Simulation summary

r2SCAN+rVV10 gives the Ca$_{La}$ defect (15-fold site) in monoclinic La$_{2}$Zn$_{5}$Sn (P2$_{1}$/m) (sublattice concentration 1/8) a N(E) within ~0.4 eV of E$_{F}$ of 0.435 states/eV per atom.